Computed values

| formula | symmetry | theory | remark | energy of mixing from KNbO3 and NaNbO3 in the R3m structure [meV/atom] |
|---|---|---|---|---|
| rhombohedral NKN | R3m, #160 | mBEEF | doubtful: the cell and its end members may not have kept one structure | 5.736 |